DFT results

elemental fluorine [Cmce, orthorhombic] by HSE06+D3 → calculated smallest direct gap 6.551 eV